According to PBE0-D3(BJ), the gas-phase reaction SrH2 → SrH + H has a Sr-H bond distance to the departing ligand in the reactant complex of 2.156 angstrom, a total Wiberg-Mayer bond index to the leaving ligand of 0.50, a relaxed bond force constant k_relaxed for the bond that dissociates of 82 N/m, a QTAIM charge of the leaving ligand in the reactant of -0.75 e and an unrelaxed electronic dissociation energy of 228 kJ mol⁻¹.